Calculated properties

| Formula | Space group | Theory | Splitting of the top two valence bands [eV] |
|---|---|---|---|
| BaCu2S2 | P-3m1 | r²SCAN | 0.00 |
| orthorhombic HgILi | Cmcm, No. 63 | r²SCAN+rVV10 | 1.19 |
| monoclinic C2DyKO6 | C2/c, No. 15 | r²SCAN | 0.37 |
| tetragonal Br4SrZn | I4_1/a, No. 88 | r²SCAN+rVV10 | 0.00 |
| hexagonal K3O7Si2Sm | P6_3/mcm, No. 193 | r²SCAN | 0.00 |
| triclinic Cl13LiMo6 | P-1, No. 2 | r²SCAN+U | 0.00 |
| triclinic C11H12N4O3S | P-1, No. 2 | r²SCAN+rVV10 | 0.27 |
| triclinic Li2O8W2Zn | P-1, No. 2 | r²SCAN | 0.31 |
| tetragonal Ag3CuS2 | I4_1/a, No. 88 | r²SCAN | 0.00 |
| orthorhombic F3Sb | P2_12_12_1, No. 19 | r²SCAN | 0.00 |
| rhombohedral Ho3Li4PmTe8 | R-3m, No. 166 | r²SCAN+rVV10 | 0.00 |
| alpha-O8P2Sr3 | R-3m, No. 166 | r²SCAN | 0.00 |